Calculated properties

Compound  Symmetry  Case  Functional  Calculated minimum direct band gap [eV]
(010) orthorhombic AuAg3S2 surface  Ibam  19.0 Å film  HSE  2.263
(001) orthorhombic AuCs3Ge4 surface  Pmmn  12.2 Å film  HSE  0.881
monoclinic ordered Hf0.4Zr0.6S1.4Se0.6  Cm  two-dimensional crystal, 1 layer  MS0  1.192
(010) monoclinic HgCu2GeS3Te surface  Cm  11.9 Å film  HISS+SOC  1.982